Crystal & Space group & Case & Theory & Remark & Result \\
\hline
amorphous SiO2 slab bearing 4.1 OH per square nanometer of surface & - & band of the bend of OH bonded to Si (mixed with the motion of the slab's own bonds; antisymmetric Si-O stretch of OH bonded to Si; the 2nd highest in wavenumber of 4 such; 2 modes per cell), lateral cell size 1.5 nm² & r²SCAN+rVV10 & such values missed their lab check in r2SCAN+rVV10; one small patch, and a learned potential made the glass & intensity-weighted mean harmonic frequency 1051 1/cm; vibrational wavenumber in the harmonic approximation with hydrogen exchanged for deuterium 1010 1/cm \\
amorphous Si3N4 with surface NH2 (4.3 nm⁻²) and NH (4.3 nm⁻²) & - & band of the antisymmetric Si-N stretch of NH bonded to two Si (one mode per cell), lateral cell size 1.2 nm² & r²SCAN+rVV10 & such values missed their lab check in r2SCAN+rVV10; one small patch, and a learned potential made the glass & ω_harm 961 1/cm \\
monoclinic HfO2 & P21/c & C on O's site next to Si on Hf's site, charge -2, at a 4-fold site of O, C1 symmetry, local vibrational mode: the highest of 2, mainly a stretch of O-Si & RPBE at r²SCAN's lattice & its lab check passed, but had no case like this & harmonic vibrational wavenumber 881 1/cm \\
Si(100)-(2×1)-H phase with all dimers doubly occupied as H–Si–Si–H & - & gain peak (mostly the symmetric C-H stretch of CH3 bonded to C) in the infrared difference spectrum (after less before, reacting groups only, field normal to the surface, 20 cm-1 line width) of the step Si-H* + Si(nPr)Cl3 → Si-Si(nPr)Cl2* + HCl, lateral cell size 1.2 nm² & r²SCAN+rVV10 & the product may have lower forms & ω_harm 3010 1/cm \\
AlN(10-10) fully covered with Al–NH2 and N–H groups (one adsorbate per top-layer Al or N) & - & band of the rock of NH2 bonded to Al (the higher in wavenumber of 2 such; one mode per cell) at the reacting site after the step N-H* + Hf(NMe2)4 → N-Hf(NMe2)3* + HNMe2, lateral cell size 0.9 nm² & DFT (PBEsol) & the product may have lower forms; less sure, as it couples to atoms that were held & ω_harm 768 1/cm \\
(0001)-oriented α-Al2O3 with a hydroxylated surface (15.3 bridging OH sites/nm²) & - & gain peak (mostly the O-H stretch of OH bonded to two Al) in the infrared difference spectrum (after less before, reacting groups only, field normal to the surface, 20 cm-1 line width) of the step O-H* + HfI4 → O-HfI3* + HI, lateral cell size 1.4 nm² & r²SCAN+rVV10 & such values missed their lab check in r2SCAN+rVV10; the product may have lower forms & ω_harm 3752 1/cm \\
hydroxylated wurtzite ZnO(0001), with 5.6 bridging OH per nm² & - & band of the rock of CH3 bonded to Si (mixed with the antisymmetric Si-C stretch of CH3 bonded to Si; the 3rd highest in wavenumber of 3 such; 2 modes per cell) at the reacting site after the step O-H* + SiMe3(NMe2) → O-SiMe3* + HNMe2, 1.1 nm² cell & r²SCAN+rVV10 & such values missed their lab check in r2SCAN+rVV10; the slab has an unscreened polarization field; the product may have lower forms & intensity-weighted mean harmonic frequency 659 1/cm; vibrational wavenumber in the harmonic approximation with hydrogen exchanged for deuterium 515 1/cm \\
H-covered 4H-SiC(0001) & - & band of the Si-H stretch of SiH bonded to three C (one mode per cell) at the reacting site before the step SiH3(g) + H* → SiH4(g) (at a surface Si atom), lateral cell size 1.0 nm² & r²SCAN+rVV10 & - & ω_harm 2172 1/cm; anharmonic frequency (Morse estimate) 2095 1/cm; vibrational wavenumber in the harmonic approximation with hydrogen exchanged for deuterium 1562 1/cm \\
m-ZrO2 & - & (H_i + H_i) complex, charge 0, C1 symmetry, local vibrational mode: the 2nd highest of 4, a rattling of H2 mixed with its rotation, which is far from harmonic & HSE06 at r²SCAN's lattice & - & harmonic vibrational wavenumber 1237 1/cm \\